optB88-vdW gives NbMo2Pt2Ge6 [Cm] an electronic density of states near the Fermi level (within about 0.4 eV) of 0.556 states/eV per atom. r2SCAN meta-GGA gives Co2Al5 [P63/mmc] ((11-20) biaxial strain, ε = +1.6%) an electronic density of states near the Fermi level (within about 0.4 eV) of 0.259 states/eV per atom, a strain energy of 5.880 meV/atom and a direction-averaged in-plane stress σip (positive for tension) of 4.259 GPa. DFT-LDA gives Nb6Co7 mu phase an electronic density of states near the Fermi level (within about 0.4 eV) of 1.430 states/eV per atom and a maximum local spin moment of 0.000 μ_B. DFT (PBEsol) predicts that Ti2NbVO8 [P2/m] ((001) biaxial strain, ε = +0.5%) has an electronic density of states near the Fermi level (within about 0.4 eV) of 0.360 states/eV per atom, a spin polarization near the Fermi level of 69.02 %, a maximum local spin moment of 1.516 μ_B, a strain energy of 0.371 meV/atom and a direction-averaged in-plane stress σip (positive for tension) of 1.402 GPa.